Calculations on MoS₄Ti [P6̄m2] (+3% (0001) biaxial strain) with PBE+D3(BJ) yield a volume of 19 Å³/atom.
With PET-MAD-S 1.6 (machine-learned potential), we obtain for Nb2Mo2GeSi7 [P4mm] a volume of 14 Å³/atom.
With DFT-PBEsol, we obtain for FeTe₄Ti [P2/m] (remark: not the ground state) a volume of 24 Å³/atom.
Calculations on Ga₃N₄Sb [P3m1] with r²SCAN+SOC yield a volume of 13 Å³/atom.
With DFT-PBEsol, we obtain for SSeZn₂ [P3m1] (+1.5% (0001) biaxial strain) a volume of 21 Å³/atom.
Calculations on GaInLa [P6̄m2] with DFT-PBEsol yield a volume of 26 Å³/atom.
Calculations on N₂TaV [P6̄] (+1.5% axial strain in the [0001] direction) with SevenNet-0 (machine-learned potential) yield a volume of 11 Å³/atom.
Calculations on H₂KO₃PTe [Cm] with SevenNet-l3i5+D3(BJ) (machine-learned potential) yield a volume of 16 Å³/atom.